We ran r²SCAN on CuHg2F8 (space group C2/m) and found that its mean Bader charge (Cu) is 1.79 e, its mean Bader charge (Hg) is 1.51 e and its mean Bader charge (F) is -0.60 e.

When HfVCl6 (space group P-31c) is calculated with r2SCAN+U+rVV10, the electron mass (in the ab plane) is 4.3 m_e and the electron mass (along c) is 48 m_e.

When antimony-121 Mössbauer spectra of Ag2InSbS4 (space group Pmn2_1) is calculated with r2SCAN+rVV10, the isomer shift against InSb (Sb) is -5.29 mm/s, the quadrupole coupling (Sb) is 7.50 mm/s, the field gradient Vzz (Sb) is -17.1 ×10²¹ V/m² and the field gradient's asymmetry (Sb) is 0.23.

We ran r²SCAN on BaSn2Ge2 (space group I4/mmm) and found that its field gradient Vzz (Ge) is 1.35 ×10²¹ V/m², its field gradient's asymmetry (Ge) is 0.00, its quadrupole coupling size (Ge) is 6.41 MHz and its highest NQR line (Ge) is 1.07 MHz.